Calculated properties

monoclinic Nb2Mo16C9 [C2, #5], middle dopant–dopant configuration
functional: r2SCAN
minimum distance between the two niobium atoms: 4.133 Å

Ti5NbNi6Ag3 [Cm], far pair
functional: PBEsol
minimum distance between the two niobium atoms: 4.474 Å

monoclinic NbAl8 [C2/m, #12], middle dopant–dopant configuration
functional: r2SCAN
minimum distance between the two niobium atoms: 3.674 Å

Ta2NbW5Ge2Si14 [Amm2], close pair
functional: r2SCAN
minimum distance between the two niobium atoms: 4.591 Å

hexagonal Sc9NbGe6 [P-6, #174], dopants close together
functional: r2SCAN
minimum distance between the two niobium atoms: 2.701 Å

cubic Ir4NbSn7 [Fd-3m, #227], far configuration
functional: r2SCAN
minimum distance between the two niobium atoms: 5.470 Å